Calculations on W₂CSi [Pmc2₁] with r2SCAN+D3(BJ) yield a formation energy from the elements of 0.2 eV per atom. With MS2, we obtain for AuLuSrSTe₂ [Cmcm] (remark: doubtful: it includes the strain energy of another functional's geometry) a formation energy from the elements of -1.3 eV per atom. Calculations on HfZr2Ga3Al6 [Fmmm] with DFT-r2SCAN yield a formation energy from the elements of -0.5 eV per atom. Calculations on Ca2Cd2AsS2Cl [Imm2] with PET-MAD-S 1.6 (machine-learned potential) yield a formation energy from the elements of -1.5 eV per atom. Calculations on Sn₂CN₄ [Aea2] with DFT-HSE06 (remark: doubtful: it includes the strain energy of another functional's geometry) yield a formation energy from the elements of 0.3 eV per atom. With TM, we obtain for Co₃Fe₃TiTa₂Si₃ [Imm2] (remark: doubtful: it includes the strain energy of another functional's geometry) a formation energy from the elements of -0.6 eV per atom. Calculations on AlIrRuMg [F4̄3m] with DFT-r2SCAN yield a formation energy from the elements of -0.5 eV per atom. With DFT-r2SCAN, we obtain for GaPtSi [F4̄3m] a formation energy from the elements of -0.5 eV per atom. Calculations on PbSi₂Ge [Cm] with DFT-HSE06 yield a formation energy from the elements of 0.3 eV per atom. With DFT (LDA), we obtain for HgBeS₂ [I4̄2d] a formation energy from the elements of -0.7 eV per atom. Calculations on CsLaSTe [R3m] with PET-OMat-S (machine-learned potential) yield a formation energy from the elements of -1.7 eV per atom. Calculations on Al₄PAsSb₂ [R3m] with DFT-HSE06 yield a formation energy from the elements of -0.4 eV per atom. With DFT-PBEsol, we obtain for Al2Ga2N2PAs [Fmm2] a formation energy from the elements of -0.4 eV per atom. With mBEEF, we obtain for HfTiAg [P4/nmm] a formation energy from the elements of -0.1 eV per atom. Calculations on Sc₃LuN₄ [P6̄m2] with WC (remark: doubtful: it includes the strain energy of another functional's geometry) yield a formation energy from the elements of -1.9 eV per atom. Calculations on CdS [P3₂21] with r2SCAN+rVV10 (remark: doubtful) yield a formation energy from the elements of -0.8 eV per atom. Experimentally, CdS (P63mc) has a formation enthalpy of -161.9 kJ/mol (single crystal, 298 K). Calculations on GaMn₂Y₂ [Cmmm] with MACE-MPA-0 (machine-learned potential) yield a formation energy from the elements of -0.2 eV per atom. With MACE-MPA-0 (machine-learned potential), we obtain for Ni5Ag [P4/mmm] a formation energy from the elements of 0.1 eV per atom. Calculations on VPSe [Immm] with SevenNet-0 (machine-learned potential) yield a formation energy from the elements of -0.6 eV per atom. With HSE06+D3(BJ), we obtain for tetradymite (Bi₂Te₂S) [R3̄m] a formation energy from the elements of -0.4 eV per atom. With WC, we obtain for Hf3TiBi2P2 [P3m1] (remark: doubtful: it includes the strain energy of another functional's geometry) a formation energy from the elements of -0.9 eV per atom. Calculations on MgP₂ [I4₁22] with PET-OMAD-S (machine-learned potential) yield a formation energy from the elements of -0.4 eV per atom. Calculations on Mn₂LuSi₂ [I4/mmm] with TM yield a formation energy from the elements of -0.7 eV per atom. With DFT (LDA), we obtain for In₂PtRhTi₂ [P6̄m2] a formation energy from the elements of -0.6 eV per atom.